Simulation summary

rSCAN gives Ni6InAs (space group P4/mmm) (+2.4% biaxial strain in the (100) plane) (remark: doubtful) an electronic DOS in a window of about ±0.2 eV centered on the Fermi energy of 0.592 states/eV per atom.
AM05 predicts that orthorhombic K<sub>2</sub>SnO<sub>2</sub> (space group Immm) (constrained to the K<sub>2</sub>ZnO<sub>2</sub> lattice) has an electronic DOS in a window of about ±0.2 eV centered on the Fermi energy of 0.432 states/eV per atom.
rev-vdW-DF2 gives tetragonal CsScBr<sub>2</sub>Cl (space group P4/mmm) an electronic DOS in a window of about ±0.2 eV centered on the Fermi energy of 0.577 states/eV per atom.
optB88-vdW predicts that cubic Mg<sub>3</sub>CuO<sub>4</sub> (space group Pm-3m) (-1% equibiaxial strain in (001)) has an electronic DOS in a window of about ±0.2 eV centered on the Fermi energy of 0.166 states/eV per atom.